Computed values

* vacancy-ordered double perovskite K2PdCl6 in Fm-3m, (110) surface: r²SCAN+rVV10 specific surface energy 0.23 J m-2
* LaLu₃Ir₄ in P4/mmm, no. 123, (001) surface plane: r²SCAN specific surface energy 1.06 J m-2
* CsNbRh₅As₂ in P4/mmm, no. 123, (001) surface plane: GGA-PBE specific surface energy 0.23 J m-2
* CsCl-type CaPd, (110) surface plane: r²SCAN+rVV10 specific surface energy 0.93 J m-2
* CsNO₂ in Cmcm, no. 63, (101) surface plane: r²SCAN+rVV10 specific surface energy 0.24 J m-2
* PrIrGe in P4/nmm, no. 129, (001) surface plane: r²SCAN specific surface energy 0.50 J m-2
* LiHf₄IrBi₂ in I4/mcm, no. 140, (110) surface plane, another cut: r²SCAN specific surface energy 0.75 J m-2
* PbZrW₂S₆ in P6₃/m, no. 176, (0001) surface plane, another cut: r²SCAN (remark: may be polar) specific surface energy 0.41 J m-2
* CaNb₃O₃ in Pm3̄m, no. 221, (100) surface plane: r²SCAN specific surface energy 1.13 J m-2
* MgMo₄B₄ in Pmmn, no. 59, (001) surface plane: r²SCAN+rVV10 specific surface energy 0.83 J m-2
* BaInGeH in P3m1, no. 156, (112̄0) surface plane: r²SCAN+rVV10 specific surface energy 0.89 J m-2
* PdSnF₈ in C2/m, no. 12, (311̄) surface plane: rev-vdW-DF2 specific surface energy 0.23 J m-2
* HfZrO2 in P-6, (11-20) surface: r²SCAN specific surface energy 1.79 J m-2
* Y5Th3Ru8 in Pm-3m, (111) surface: r²SCAN+rVV10 specific surface energy 1.85 J m-2
* KPtSb in P6₃/mmc, no. 194, (112̄0) surface plane: GGA-PBE (remark: perhaps lowered by a distortion) specific surface energy 0.36 J m-2
* zinc-blende HgSe, (001) surface plane, another cut: GGA-PBE specific surface energy 0.89 J m-2